We ran HSE on the N-vacancy pair (N_C–v_Si) in 3C-silicon carbide (F4̄3m, #216) (3C polytype, charge -1, spin 1, about C3v symmetry, nucleus: Si with 4 C at 1.87 to 1.89 Å, 4.64 Å from the atom with the most spin, mean of 3 alike) (remark: the isotropic part lacks core polarization) and found that its isotropic ²⁹Si hyperfine coupling a is -1.38 MHz and its axial ²⁹Si hyperfine coupling b (A∥ = a + 2b) is -0.34 MHz.
We ran r2SCAN on HSE06 geometries on Ga on Si's site next to Se on Si's site in diamond cubic Si (Fd-3m) (charge 0, spin 1/2, about C3v symmetry, nucleus: Si with 3 Si at 2.34 Å and 1 Se at 2.49 Å, with the most spin, mean of 3 alike) (remark: probably depends on the cell's size; the isotropic part lacks core polarization) and found that its isotropic ²⁹Si hyperfine coupling a is -33.5 MHz and its axial ²⁹Si hyperfine coupling b (A∥ = a + 2b) is -12.0 MHz.